At the DFT-HSE06 level, V_O–N complex near the a-HfO2/a-In2O3 interface (depth in a-HfO2 = 1.0 Å, relative to interface 1) (remark: one site in one model; shallow levels aren't counted; the defect moves or rebonds away from this site; includes a wider rearrangement of the stack; a more oxidized form may be more stable) shows a stable charge state at the VBM of amorphous In2O3 of 5 e.